DFT results

amorphous HfO<sub>2</sub> with 6.7 OH/nm², reaction O-H* + Hf(NO3)4 → O-Hf(NO3)3* + HNO3 at a full inhibitor layer of aniline (bound by aniline + OH* → C6H6N* + H2O; 4.2 per nm²), 1.19 nm² supercell; HSE06-D3(BJ)//r²SCAN+rVV10 (remark: not checked against measurements; a surface atom is drawn up, over an unknown barrier; one patch of a glass that a learned potential made); reaction energy to the fully separated products, referenced to the separated reactants 2.22 eV
amorphous SiO<sub>2</sub> with 4.1 OH/nm², reaction [C6H5O3P]H* + HfCl4 → [C6H5O3P]HfCl3* + HCl at a full inhibitor layer of phenylphosphonic acid (bound by PhPO3H2 + OH* → PC6H6O3* + H2O; 3.4 per nm²), less one molecule per cell,, cell footprint 1.45 nm², gas pressure set to 10 Pa; transition-state theory on rev-vdW-DF2//r²SCAN+rVV10 (remark: not checked against measurements; from a constrained structure, not a true saddle; one patch of a glass that a learned potential made; the constraint may raise the top; the products lie above the transition state; the slab has a lower form; with estimated vibrations); log10(r<sub>net</sub> / s⁻¹) per site at 150 °C, competing reactions neglected 4.2; log10(r<sub>net</sub> / s⁻¹) per site at 250 °C, competing reactions neglected 4.1; log10(r<sub>net</sub> / s⁻¹) per site at 350 °C, competing reactions neglected 4.1
Cu (100), bare, reaction Ru(tmm)(CO)3 → Ru(tmm)(CO)2* + CO* (Ru(tmm)(CO)3 = tricarbonyl(trimethylenemethane)ruthenium) at a full inhibitor layer of aniline (bound by aniline → C6H6N* + ½ H2; 3.9 per nm²), less one molecule per cell,, 1.01 nm² supercell; r²SCAN+rVV10 (remark: not checked against measurements; the inhibitors move aside, over an unknown barrier; the top may be a constrained point on the way into the layer); ΔE‡ relative to the separated reactants -0.24 eV; inhibitor-induced shift in transition-state energy (inhibited minus uninhibited surface, each at its best site) 1.00 eV
amorphous Al2O3 with 7.2 OH per nm², reaction C5H7O2* + H2O → Hacac + OH* at a full inhibitor layer of acetylacetone (enol) (bound by Hacac + OH* → C5H7O2* + H2O; 3.6 per nm²), 1.11 nm² cell; rev-vdW-DF2//r²SCAN+rVV10 (remark: r2SCAN+rVV10 missed its lab check on layers' densities and losses; one patch of a glass that a learned potential made; the slab has a lower form); reaction energy to the fully separated products, referenced to the separated reactants 0.14 eV
W (110), bare, reaction [C2H5O]* + Mo(cht)(CO)3 → [C2H5O]Mo(cht)(CO)2* + CO (Mo(cht)(CO)3 = tricarbonyl(cycloheptatriene)molybdenum) at a full inhibitor layer of ethanol (bound by EtOH → C2H5O* + ½ H2; 6.7 per nm²), less one molecule per cell,, cell footprint 1.48 nm², gas pressure set to 10 Pa; transition-state theory on rev-vdW-DF2//r²SCAN+rVV10 (remark: not checked against measurements; a spectator ligand has slipped on or left its metal; from a constrained structure, not a true saddle; other bonds change too; the reference layer relaxed to a lower form; the separated products may be too high; the top is only an upper limit; the top may be a constrained point on the way into the layer; with estimated vibrations); log10(r<sub>net</sub> / s⁻¹) per site at 150 °C, competing reactions neglected -21.2; log10(r<sub>net</sub> / s⁻¹) per site at 250 °C, competing reactions neglected -18.1; log10(r<sub>net</sub> / s⁻¹) per site at 350 °C, competing reactions neglected -15.9
bare TiN(100), ZrCl4 adsorbed on a full inhibitor layer of aniline (bound by aniline → C6H6N* + ½ H2; 4.5 per nm²), less one molecule per cell,, 1.78 nm² cell; rev-vdW-DF2//r²SCAN+rVV10 (remark: not checked against measurements; its electronic state is in doubt); molecular E<sub>ads</sub>, negative for exothermic adsorption -1.24 eV
hydroxylated monoclinic ZrO2(-111), with 4.5 bridging OH per nm², carrying the product of O-H* + MoO2(acac)2 → O-MoO2(acac)* + Hacac, reaction MoO2(acac)* + H2 → (MoO2(acac)·H2)* (with its H-H bond parted), cell footprint 1.33 nm², gas pressure set to 10 Pa; transition-state theory on ωB97M-V//r²SCAN+rVV10 (remark: not checked against measurements; a lower path may exist; its electronic state is in doubt; the product can fall back, so it assumes a further step that takes 1 s; with estimated vibrations); log10(r<sub>net</sub> / s⁻¹) per site at 150 °C, competing reactions neglected -14.9; log10(r<sub>net</sub> / s⁻¹) per site at 250 °C, competing reactions neglected -11.5; log10(r<sub>net</sub> / s⁻¹) per site at 350 °C, competing reactions neglected -9.1; log10(r<sub>net</sub> / s⁻¹) per site at 450 °C, competing reactions neglected -7.6
bare Ru(0001), reaction [C6H5N]H* + Ru(acac)3 → [C6H5N]Ru(acac)2* + Hacac (Ru(acac)3 = tris(acetylacetonato)ruthenium) at a full inhibitor layer of aniline (bound by aniline → C6H6N* + ½ H2; 1.9 per nm²), 1.57 nm² cell; r²SCAN+rVV10; d(H–O) of the reacting pair at the TS 1.13 Å; d(Ru–N) of the reacting pair at the TS 2.09 Å; d(N–H) of the reacting pair at the TS 1.43 Å; TS Ru···O distance, shorter reacting contact 2.07 Å; longer of the two reacting Ru-O distances at the TS 3.18 Å